Calculated properties

Within HSE, a Re dopant on a Ta site in B2CsO6Ta (space group Pmn21, no. 31) (site fraction 1/4) (remark: doubtful: the run may have ended in a false, metastable or unconverged electronic or spin state) is found to have a calculated widest gap near the Fermi level of 1.772 eV and a calculated gap between filled and empty levels of 0.000 eV.
Within HISS, a N dopant on a C site (site 1 of 2) in C4OTi5 (space group R-3m, no. 166) (site fraction 1/16) is found to have a density of states within about 0.4 eV of the Fermi level of 0.281 states/eV per atom.
Within GGA-PBEsol, the (11-20) face of C4NbSiTa2 (space group P3m1, no. 156) (d_slab = 8.2 Å) is found to have a density of states within about 0.2 eV of the Fermi level of 0.418 states/eV per atom.
The (010) face of Bi2S2Se (space group Immm, no. 71) (d_slab = 13.8 Å) was studied in HSE, where its electron affinity equals 4.15 eV.